Simulation summary

According to rev-vdW-DF2, tetragonal AgSnBi (space group I4mm) has a formation energy of 0.05 eV/atom.